Calculated properties

Within r2SCAN meta-GGA, MgRu₆Zr₅ (Immm) is found to have a shear modulus of 87.4 GPa, a Young's modulus of 227 GPa, a Poisson ratio of 0.30, a density of 8.90 g/cm³, a hydrostatic bulk modulus of 185 GPa and a universal anisotropy index of 0.27.

RuIrZnGe (F-43m) was studied in r2SCAN meta-GGA, where its shear modulus equals 97.9 GPa, its Young's modulus equals 259 GPa, its Poisson ratio equals 0.32, its density equals 13.3 g/cm³, its hydrostatic bulk modulus equals 240 GPa and its universal anisotropy index equals 0.08.